{"compound": "hydroxylated monoclinic ZrO₂(1̄11) slab carrying 4.5 bridging OH groups per square nanometer", "system": "band of the antisymmetric Hf-O stretch of O bonded to Hf and Zr (mixed with the Zr-O stretch of O bonded to Hf and Zr; antisymmetric Zr-O stretch of O bonded to Hf and three Zr; 2 modes per cell) at the reacting site after the step O-H* + O-HfCl3* → (O)2HfCl2* + HCl (earlier: HfCl4 binds at O-H and loses Cl as HCl), lateral cell size 1.3 nm²", "method": "rev-vdW-DF2", "remark": "the product may have lower forms", "mean bond length ⟨r⟩ of the stretching bonds [Å]": 1.994}
{"compound": "a-InGaZnO₄ (6.9 OH/nm²)", "system": "band of the Ga-O stretch of OH bonded to Ga (mixed with the motion of the slab's own bonds; the higher in wavenumber of 2 such; one mode per cell) at the reacting site after the step O-H* + AlMe3 → O-AlMe2* + CH4, lateral cell size 1.2 nm²", "method": "r²SCAN+rVV10", "remark": "one small patch, and a learned potential made the glass; the product may have lower forms", "mean bond length ⟨r⟩ of the stretching bonds [Å]": 1.792, "Cartesian interatomic force constant along the bond [eV/Å²]": 19.5, "participation of the named motion in the band [%]": 62}
{"compound": "zinc-blende ZnS(110) slab bearing two intact H₂S, one SH and one H for every three surface Zn atoms", "system": "band of the S-H stretch of weakly hydrogen-bonded SH2 bonded to Zn (the 4th highest in wavenumber of 4 such; one mode per cell), lateral cell size 1.2 nm²", "method": "r²SCAN+rVV10", "mean bond length ⟨r⟩ of the stretching bonds [Å]": 1.371, "Cartesian interatomic force constant along the bond [eV/Å²]": 19.7, "d_HB(H···S) [Å]": 2.38}
{"compound": "Q³ α-cristobalite SiO₂(101) surface (4.9 SiOH nm⁻²)", "system": "band of the O-C stretch of CH2 bonded to C and O (mixed with the C-C stretch of CH3 bonded to C; the 3rd highest in wavenumber of 3 such; one mode per cell) at the reacting site after the step O-H* + Hf(OEt)4 → O-Hf(OEt)3* + EtOH, lateral cell size 1.6 nm²", "method": "DFT (PBEsol)", "remark": "the product may have lower forms", "mean bond length ⟨r⟩ of the stretching bonds [Å]": 1.420}
{"compound": "bare Ru(0001) surface", "system": "band of the W-F stretch of F bonded to W (one mode per cell) at the reacting site after the step WF6 → WF5* + F*, lateral cell size 1.0 nm²", "method": "r²SCAN+rVV10", "remark": "the product may have lower forms", "mean bond length ⟨r⟩ of the stretching bonds [Å]": 1.850, "Cartesian interatomic force constant along the bond [eV/Å²]": 27.4}
{"compound": "Si(110) covered with hydrogen except at the reacting site", "system": "band of the Si-H stretch of SiH bonded to three Si (one mode per cell) at the reacting site after the step Ge2H6(g) → Ge2H5* + H* (at two bonded surface atoms (bare Si and bare Si)), lateral cell size 1.3 nm²", "method": "DFT (PBEsol)", "remark": "the product may have lower forms", "mean bond length ⟨r⟩ of the stretching bonds [Å]": 1.510}
{"compound": "(0001)-oriented hexagonal La₂O₃ with a hydroxylated surface (OH coverage: 10.0 nm⁻²)", "system": "band of the O-H stretch of weakly hydrogen-bonded OH bonded to three La (the higher in wavenumber of 2 such; one mode per cell) at the reacting site after the step O-HfCl3* + H2O → O-HfCl2(OH)* + HCl (earlier: HfCl4 binds at O-H and loses Cl as HCl), lateral cell size 1.2 nm²", "method": "r²SCAN+rVV10", "remark": "one of several forms of this termination; the product may have lower forms", "mean bond length ⟨r⟩ of the stretching bonds [Å]": 0.966, "Cartesian interatomic force constant along the bond [eV/Å²]": 48.1, "d_HB(H···O) [Å]": 2.46}
{"compound": "bare (1̄11) surface of monoclinic HfO₂", "system": "band of the symmetric Hf-O stretch of O bonded to two Hf (one mode per cell) at the reacting site after the step HfCl3* → HfCl2* + Cl* (earlier: HfCl4 dissociates at its bond to Cl), lateral cell size 1.3 nm²", "method": "DFT (PBEsol)", "remark": "the product may have lower forms", "mean bond length ⟨r⟩ of the stretching bonds [Å]": 1.963}
{"compound": "bare AlN(10-10)", "system": "band of the C-H stretch of CH3 bonded to N (the 4th highest in wavenumber of 6 such; 2 modes per cell) at the reacting site after the step Hf(NMe2)4 → Hf(NMe2)3* + NMe2*, 0.9 nm² cell", "method": "rev-vdW-DF2", "remark": "the product may have lower forms", "mean bond length ⟨r⟩ of the stretching bonds [Å]": 1.106}
{"compound": "fluorinated α-Al2O3(0001), with 15.3 bridging F per nm²", "system": "band of the antisymmetric Al-F stretch of F bonded to two Al (mixed with the Al-F stretch of F bonded to two Al; the higher in wavenumber of 2 such; 2 modes per cell), lateral cell size 1.4 nm²", "method": "r²SCAN+rVV10", "mean bond length ⟨r⟩ of the stretching bonds [Å]": 1.815, "Cartesian interatomic force constant along the bond [eV/Å²]": 8.5, "participation of the named motion in the band [%]": 66}
{"compound": "bare Cu(110) surface", "system": "band of the Mo-O stretch of O bonded to Cu and Mo (one mode per cell) at the reacting site after the step MoO2Cl2 → MoO2Cl* + Cl*, lateral cell size 1.1 nm²", "method": "rev-vdW-DF2", "remark": "the product may have lower forms", "mean bond length ⟨r⟩ of the stretching bonds [Å]": 1.746}
{"compound": "bare Ir(111) surface", "system": "band of the Ir-H stretch of IrH bonded to 9 Ir (2 modes per cell) at the reacting site after the step H2 → H* + H* (H2 dissociates at a bond to H), lateral cell size 1.0 nm²", "method": "rev-vdW-DF2", "remark": "the product may have lower forms", "mean bond length ⟨r⟩ of the stretching bonds [Å]": 1.606}
{"compound": "β-Si3N4(0001) with 6.0 NH2 and 6.0 NH per nm²", "system": "band of the C-C stretch of CH2 bonded to C and Si (mixed with the rock of CH3 bonded to C; the higher in wavenumber of 2 such; one mode per cell) at the reacting site after the step N-H* + Si(nPr)Cl3 → N-Si(nPr)Cl2* + HCl, 1.5 nm² cell", "method": "r²SCAN+rVV10", "remark": "the product may have lower forms", "mean bond length ⟨r⟩ of the stretching bonds [Å]": 1.529, "Cartesian interatomic force constant along the bond [eV/Å²]": 17.2, "participation of the named motion in the band [%]": 50}
{"compound": "bare Mo(110) surface", "system": "band of the W-F stretch of F bonded to W (one mode per cell) at the reacting site before the step WF5* → WF4* + F* (earlier: WF6 dissociates at its bond to F), lateral cell size 1.1 nm²", "method": "r²SCAN+rVV10", "mean bond length ⟨r⟩ of the stretching bonds [Å]": 1.912, "Cartesian interatomic force constant along the bond [eV/Å²]": 22.7}
{"compound": "bare Rh(111) surface", "system": "band of the Ti-Cl stretch of Cl bonded to Ti (one mode per cell) at the reacting site before the step TiCl3* → TiCl2* + Cl* (earlier: TiCl4 dissociates at its bond to Cl), lateral cell size 1.0 nm²", "method": "rev-vdW-DF2", "mean bond length ⟨r⟩ of the stretching bonds [Å]": 2.216}
{"compound": "H/Si₀.₂₅Ge₀.₇₅(001)-(2×1) (covered except at the reacting site)", "system": "band of the symmetric Si-B stretch of BH2 bonded to two Si (one mode per cell) at the reacting site after the step B2H6(g) → BH3* + BH3(g) (at the two atoms of one dimer (bare Si and bare Si)), lateral cell size 2.5 nm²", "method": "DFT (PBEsol)", "remark": "the product may have lower forms", "mean bond length ⟨r⟩ of the stretching bonds [Å]": 2.059}